Task: estimate the r2SCAN on r2SCAN+rVV10 geometries result for an F atom (bonded to Si of the surface) of reacted NF3 (split into CH3F2N (with CH3 from the slab, with no bond to the surface) and F (on Si)) on low-cristobalite SiO2(101) with surface Si–CH3 species at an areal density of 4.9 nm⁻² (0.61 nm⁻² coverage) (remark: other products may be lower).
Answer: ground-state q_Bader(F) -0.85 e, atoms-in-molecules (AIM) charge on F with the core vacancy present and its charge counted -0.02 e and Bader electrons gained by the adsorbate upon core-hole creation (overestimates the charge transfer) 0.17

Q: What does r2SCAN meta-GGA give for interstitial carbon at the asymmetric 35.4° Σ27 grain boundary (1 -4 1)/(-11 -4 5) in face-centred cubic copper (stability rank 59 (of 65 sites, from the most stable down) by ML interatomic potential, 1.23 solute atoms per nm² of area) (remark: not checked against measurements)?
A: The segregation energy relative to the most stable bulk Cu site (negative = bound) is -0.14 eV.

Q: What does DD-r2SCAN give for a Ca interstitial defect (Ca_i) in Si (M_tot = 0 μ_B at q = +2, M_tot = 1 μ_B at q = +1) (remark: such values missed their lab check)?
A: The vertical photoluminescence energy for electron capture at charge +2 is 0.29 eV, the vertical defect-to-conduction-band transition energy, initial charge +1 is 0.34 eV, the photon energy of vertical emission on hole capture at charge +1, if radiative is 0.81 eV and the Franck-Condon photoionization energy for hole release from charge +2 is 0.86 eV.

Task: estimate the ωB97M-V/SMD//B3LYP-D4 result for the intermediate in the aqueous cleavage of the Si-Cl bond of SiCl(OH)2-Cl by HF2⁻ (3 further explicit waters, etchant at 1 mol/L, associative path; at this point: adduct).
Answer: Si-Cl WBO (bond to leaving group) 0.53, charge of the central Si in Knizia's intrinsic atomic orbital scheme 1.72 e, partial charge on the leaving chlorine from intrinsic atomic orbital analysis -0.54 e and new-bond Si–F Wiberg index 0.59

Task: estimate the RPBE on rescaled r2SCAN geometries result for a freestanding 2.28 nm (111) film of Mo in Im-3m (25 ML, T = 300 K, I ∥ [10-1]) (remark: not checked against measurements).
Answer: ballistic electrical conductance per unit transverse length 14.3 G₀/nm, ballistic conductance per unit area 0.484 ×10¹⁵ S/m², ballistic conductance per unit area normalised by its bulk value 0.414 and conductivity normalised by its bulk value at the same constant τ 0.170

Q: What does CCSD(T)//ωB97X-D3(BJ) give for the gas-phase dissociative ionization e⁻ + SnMeI2 → SnMeI⁺ + I + 2 e⁻ (remark: not checked against measurements)?
A: The thermochemical onset at 0 K is 9.64 eV.

Task: estimate the PBE0-D3(BJ) result for the gas-phase reaction W(NEtMe)6 → W(NHMe)(NEtMe)5 + C2H4.
Answer: absolute value of the TS imaginary frequency 1127 cm-1, RTS(C-H) for bond breaking 1.628 Å, RTS(N-C) for bond breaking 1.532 Å and dTS(N-H), forming bond 1.162 Å

Q: What does HSE06 on r2SCAN geometries give for an O atom (bonded to 4 In; 3.31 Å from the defect) at interstitial H (charge -1; as a hydroxyl; nearest metals In at 2.3 Å, In at 2.6 Å, In at 2.7 Å, In at 2.8 Å and In at 3.0 Å) in amorphous-phase In2O3 (remark: such values missed their lab check; a learned potential made the glass; it may ionize in a larger cell; metals trap two of the electrons, and in HSE06 such forms are almost never as stable as charge +1; includes a lasting rearrangement of the glass)?
A: The nuclear quadrupole coupling constant C_Q of ¹⁷O is -1.35 MHz.

Q: What does ωB97M-V//PBE0-D3(BJ) give for gaseous NiCl2(py) (py: pyridine)?
A: The ΔE(BS singlet − triplet) is 51.4 kJ mol⁻¹.

Task: estimate the r2SCAN meta-GGA result for an additional rubidium atom in the amorphous Si3N4 matrix (charge +1 e, most stable site in each amorphous cell, cell-averaged) (remark: this method missed its lab check; a learned potential made the glass; the guest binds to a flaw of the glass in some cells).
Answer: first-neighbour distance of the Rb atom 2.62 Å

Task: estimate the r2SCAN molecular dynamics result for the As PKA in AsGa in F-43m (individual trajectory, 144-atom cell, T = 0 K, struck atom bound to 4 Ga atoms and given 11.9 eV of kinetic energy, directed about 3° from [111] and 68° from the direction of a bonding partner, Ga atom 4.2 Å forward along the recoil axis at a lateral offset of 2.1 Å).
Answer: PE at 680.11 fs, referenced to the perfect lattice 8.49 eV

Q: What does HSE06 hybrid DFT give for P substituting for O (PO) in beta-Ga2O3 in C2/m (charge 0, spin 1/2, on the O site with 3 Ga at a mean 1.91 Å, about Cs symmetry, nucleus: Ga with 5 O at 1.95 to 2.18 Å and 1 P at 2.27 Å, 2.27 Å from the atom with the most spin, mean of 2 alike) (remark: this charge is never the stable one)?
A: The ⁶⁹Ga quadrupole coupling constant is -31.1 MHz, the asymmetry of the EFG tensor is 0.24, the site spin magnetisation (Voronoi-cell integration) is 0.017 electrons, the integrated s spin density inside the atomic PAW sphere is 0.002 electrons, the Np↑ − Np↓ in the atom's PAW sphere is 0.004 electrons and the d-orbital spin population in the atom's PAW sphere is 0.004 electrons.

Task: estimate the rev-vdW-DF2//r2SCAN+rVV10 result for the reaction HfCl4 → HfCl3* + Cl* (dissociative adsorption) on Ru(0001)-(2×2)-O surface (0.25 ML, hcp sites) (cell cross-section 1.01 nm² parallel to the surface) (remark: not checked against measurements).
Answer: reactant adsorption energy (negative if bound) -2.29 eV and energy of reaction, from isolated reactants to product -2.26 eV

Q: What does scalar-relativistic CCSD(T) give for an isolated system of one neutral hydrogen atom and one neutral mercury atom (lowest-lying state found, central collision (b = 0), energy in the centre-of-mass frame) (remark: not checked against measurements)?
A: The distance of closest approach at 1 eV is 1.332 Å, the distance of closest approach at 3 eV is 1.193 Å, the distance of closest approach at 10 eV is 0.989 Å, the distance of closest approach at 30 eV is 0.778 Å, the distance of closest approach at 100 eV is 0.556 Å and the distance of closest approach at 300 eV is 0.3811 Å.

Task: estimate the CCSD(T)//PBE0-D3(BJ) result for the gas-phase reaction WCl5(OH) → WCl4(OH) + Cl.
Answer: enthalpy of bond dissociation at 298 K 198.2 kJ mol⁻¹

Task: estimate the r2SCAN+rVV10 result for antipolar orthorhombic (Pbca) ZrO2 with Ba on 3.12% of the cation sites and compensating vacancies on 1.56% of the O sites (clamped to the polar phase's (001) plane at -3% biaxial strain, in its own lowest orientation, one quasi-random Zr31BaO63 cell).
Answer: average effective coordination number of Ba 7.0, average first-shell bond length of Ba 2.614 Å, average effective coordination number of Zr 6.7, average first-shell bond length of Zr 2.139 Å, average effective coordination number of O 3.3 and average first-shell bond length of O 2.138 Å